Calculations on CaCuPuS3 (Cmcm, #63) with DFT (r2SCAN) yield an opposite-spin valence band edge below the VBM of 1.03 eV and an opposite-spin CBM relative to the overall CBM of 0.66 eV.

With DFT (r2SCAN), we obtain for UFeAs (C2/m, #12) an occupied As 4s band center relative to the Fermi level of -11.71 eV, an As 4p orbital occupancy per atom of 3.5 and an occupied As 4p band center relative to the Fermi level of -3.95 eV.

With r²SCAN+U, we obtain for K5Np3O12 (P-62m) an average net Bader charge per K atom of 0.86 e, an average net Bader charge per Np atom of 2.82 e and an average net Bader charge per O atom of -1.07 e.

With DFT (r2SCAN), we obtain for MgAu2Sn (Pm) a (ρλ)_max (worst transport axis) of 13.5 ×10⁻¹⁶ Ω m².

With DFT (r2SCAN), we obtain for CaMgGa3 (I-4m2, #119) a bare Drude plasma energy of 4.73 eV, a lowest of the three principal unscreened plasma energies of 3.63 eV, a ħω of the lowest plasmon of 13.14 eV, a solar absorptance at zero transmittance of 42 %, a visible light transmittance of a 10 nm film of 16 % and a spectral width of the hyperbolic regime of 0.30 eV.

Calculations on W4Ir5Ga (P4/mmm) with DFT (r2SCAN) yield an elastic tensor component C11 of 680 GPa, an elastic tensor component C12 of 112 GPa, an elastic tensor component C13 of 220 GPa, an elastic tensor component C33 of 507 GPa, an elastic tensor component C44 of 191 GPa and an elastic tensor component C66 of 111 GPa.

With DFT (r2SCAN), we obtain for Hf2Co2Pd (P4/mbm, #127) a Hf 5d orbital occupancy per atom of 3.1, an occupied Hf 5d band center relative to the Fermi level of -2.54 eV, a Co 3d orbital occupancy per atom of 7.9, an occupied Co 3d band center relative to the Fermi level of -2.13 eV, a Pd 4d orbital occupancy per atom of 9.2 and an occupied Pd 4d band center relative to the Fermi level of -3.29 eV.

With DFT (r2SCAN), we obtain for PbHg2UO6 (R-3, #148) an energy above the convex hull of 91 meV per atom, a cohesive energy E_c of 4.30 eV atom⁻¹, a theoretical density of 9.95 g/cm³ and a formation energy with SOC of -1.663 eV atom⁻¹.

Calculations on the 99Ru nuclear gamma resonance (NGR) spectrum of Bi3CmRu4O14 (R-3m, #166) with DFT (r2SCAN) yield a mean IS (vs. metallic Ru) of -0.31 mm/s.

With DFT (r2SCAN), we obtain for Ca8NiAg2 (C2/m, #12) an absorption cross section per unit volume of a small sphere in water from 400 to 700 nm of 58 μm²/μm³ and an absorption cross section per unit volume of a small sphere in water from 700 to 1350 nm of 6.1 μm²/μm³.

With DFT (r2SCAN), we obtain for pyrochlore Bi2Ru2O7 a compression modulus of 189 GPa.

Calculations on La8RhPt5 (I-4) with DFT (r2SCAN) yield an electric field gradient (EFG) V_zz at rhodium nuclei of -16.0 ×10²¹ V/m² and an asymmetry parameter of the electric field gradient at Rh of 0.00.

Calculations on MnSc3Hf3N8 (R-3m, #166) with DFT (r2SCAN) yield an abs(C_Q) for Sc of 6.20 MHz, a Sc NQR frequency ν_NQR (highest line) of 1.28 MHz, an electric field gradient (EFG) V_zz at hafnium nuclei of -9.69 ×10²¹ V/m², an asymmetry parameter of the electric field gradient at Hf of 0.32, an abs(C_Q) for Hf of 790 MHz and a Hf NQR frequency ν_NQR (highest line) of 168 MHz.

With DFT (r2SCAN), we obtain for CsCoPu2S4 (Cmcm) a DOS at the Fermi level (SOC included) of 0.29 per eV per atom.

Calculations on Zr2FeNiIr2Al2 (P-4m2) with DFT (r2SCAN) yield an average net Bader charge per Zr atom of 1.63 e, an average net Bader charge per Fe atom of -0.52 e, an average net Bader charge per Ni atom of -0.68 e, an average net Bader charge per Ir atom of -2.69 e and an average net Bader charge per Al atom of 1.66 e.

Calculations on Cu8Zn2Al (C2/m, #12) with DFT (r2SCAN) yield a formation energy from the elements of -0.12 eV atom⁻¹.

With DFT (r2SCAN), we obtain for HfTi2PdN (P4/mmm, #123) a (ρλ)_max (worst transport axis) of 19.6 ×10⁻¹⁶ Ω m².

With r²SCAN shifted to the HSE06 gap, we obtain for Cs3LuSb2O6 (P-3m1) a photon energy at which the direct absorption coefficient reaches 1 μm⁻¹ of 3.83 eV, a computed blueshift of the absorption onset from the bandgap of 0.13 eV, a photon energy at which the direct absorption coefficient reaches 10 μm⁻¹ of 4.40 eV, a direct absorption coefficient at 589 nm of 0.00 per μm and a maximum theoretical PV efficiency for a 0.5-micrometer-thick absorber (direct absorption only) of 0.2 %.

With r²SCAN+U shifted to the HSE06 gap, we obtain for V3O2F5 (Immm) an a-axis refractive index at 589 nm of 1.64, a refractive index for 589 nm light polarised parallel to the b-axis of 1.79 and a refractive index n_c at 589 nm of 1.59.

With r²SCAN+rVV10, we obtain for KCuThSe3 (Cmcm, #63) a minimum copper–selenium bond distance d_min of 2.44 Å, a minimum thorium–selenium bond distance d_min of 2.89 Å and a minimum potassium–selenium bond distance d_min of 3.28 Å.

With DFT (r2SCAN), we obtain for Pa2PuO7 (R-3m, #166) an in-plane (ab) hole effective mass of 3.5 m₀.

With r²SCAN+SOC, we obtain for AgP4N7 (Pmn21, #31) a VB spin splitting of 0.00 meV and a spin-splitting energy ΔE (CB) of 0.00 meV.

With hybrid DFT (HSE06), we obtain for Na4Fe2O5 (P21/c, #14) a maximum absolute local magnetic moment on Fe (atomic-sphere integration) of 3.69 μB and a maximum absolute local magnetic moment on O (atomic-sphere integration) of 0.23 μB.

Calculations on MnPd7P2 (I4/mmm, #139) with DFT (r2SCAN) yield a mean atomic volume of 15.1 Å³/atom.

Calculations on Dy2Ru2O7 (Fd-3m, #227) with r²SCAN shifted to the HSE06 gap yield a direct absorption coefficient at 589 nm of 10 per μm and a maximum theoretical PV efficiency for a 0.5-micrometer-thick absorber (direct absorption only) of 21.3 %.

With DFT (r2SCAN), we obtain for Gd4BC2Br3 (P21/m, #11) a mean ε2 over 800–2500 nm (interband only, no Drude term) of 5.3.

With DFT (r2SCAN), we obtain for Mg2Ni3As (P63/mmc, #194) a mean atomic volume of 13.4 Å³/atom.

Calculations on Y2Fe3Si5 (P4/mnc) with DFT (r2SCAN) yield a mean atomic volume of 14.6 Å³/atom.

With DFT (r2SCAN), we obtain for Pt12InSn3 (P4/mmm, #123) an average net Bader charge per Pt atom of -0.41 e, an average net Bader charge per In atom of 1.13 e and an average net Bader charge per Sn atom of 1.25 e.

With r²SCAN+U, we obtain for La4CuNiO8 (C2/m, #12) a formation energy from the elements of -2.98 eV atom⁻¹.

Calculations on MgZrO3 (R3c, #161) with DFT (r2SCAN) yield a Zr 4d orbital occupancy per atom of 1.8, a centroid of the occupied Zr 4d PDOS (E_VBM = 0) of -2.64 eV, an O 2p orbital occupancy per atom of 5.1 and a centroid of the occupied O 2p PDOS (E_VBM = 0) of -1.55 eV.

Calculations on Nb3Cl8 (R-3m) with hybrid DFT (HSE06) yield a computed min. direct gap of 1.34 eV.